Simulation summary

rev-vdW-DF2 predicts that atomic Cu adsorbed on Al-terminated θ-CuAl2(001) precovered with 15.7 Al per nm² (1.46 nm² cell) (remark: the surface itself rearranges; an adsorbed state may be short-lived) has a d(Cu_ads–Al_surf), shortest of 2.51 angstrom.